{"formula": "CoIr₂Y₂", "sg": "Immm, orthorhombic", "xc": "TPSS", "total magnetic moment per atom [μ_B/atom]": 0.32}
{"formula": "CmO₂", "sg": "Fm3̄m, cubic", "xc": "PBEsol+SOC", "remark": "doubtful", "D(E) averaged from about 0.2 eV below to about 0.2 eV above E_F [states/eV per atom]": 0.605}